Simulation summary

Within DD-RSH-CAM, Cs2BaZn2S4 (space group C2/m) (on the lattice of Cs2BaZn2Se4) is found to have a calculated electronic band gap of 4.01 eV.